Computed values

monoclinic Hf5NbIn2 (space group C2/m), magnesium incorporated on the indium sublattice, 1 in 8
functional: r²SCAN+rVV10+SOC
density of states within about 0.4 eV of the Fermi energy: 0.827 states/eV per atom

D019 Fe3Ga, platinum incorporated on the gallium sublattice, 1 in 6
functional: r2SCAN
density of states within about 0.4 eV of the Fermi energy: 0.660 states/eV per atom
spin polarization near the Fermi level: -49.09 %
total spin moment m_s of the cell: 43.78 μB
largest atomic spin magnetic moment: 2.537 μB

trigonal TiWP2 (space group P-3m1), molybdenum incorporated on the tungsten sublattice, 1 in 9
functional: r2SCAN
density of states within about 0.4 eV of the Fermi energy: 0.451 states/eV per atom

tetragonal RhNiAl2 (space group P4/mmm), platinum incorporated on the rhodium sublattice (next to 8 Al and 6 Ni), 16.7% Pt
functional: HSE06
remark: doubtful: the cells may differ in a second way, such as a distortion that only some of them made, so their differences needn't come from the stated change
density of states within about 0.4 eV of the Fermi energy: 0.348 states/eV per atom